Simulation summary

CrBN2 (space group P-6m2) by WC => magnetic moment per atom 0.28 Bohr magnetons per atom